Calculated properties

formula, system, theory, remark, WF of the uncoated surface [eV]
clean iridium (111) surface, "ordered monolayer of the alcohol C12H26O (R-OH → RO* + ½ H2, R = dodecyl), 1-molecule cell, 5.24 molecules/nm²", r2SCAN+rVV10 on rev-vdW-DF2 geometries, not checked against measurements, 5.64